First-principles data

| Crystal | Symmetry | Method | Result |
|---|---|---|---|
| CuIrMg | Imma, no. 74 | DFT-r2SCAN | states at the Fermi level per eV per atom of its element (Ir 5d) 0.74; states at the Fermi level per eV per atom of its element (Cu 3d) 0.18 |
| HfZn2Ge2 | Cmcm | DFT-r2SCAN | electrons per atom (filled shells, Ge 4p) 3.0; band centre from the Fermi level (filled shells, Ge 4p) -3.93 eV |
| CsBrF₂ | Pnma, no. 62 | DFT-r2SCAN | volume 27.2 Å³/atom |
| CeRu2B2 | Fddd | DFT-r2SCAN | nearest neighbours (Ru–B) 2.07 Å; nearest neighbours (Ce–B) 2.86 Å |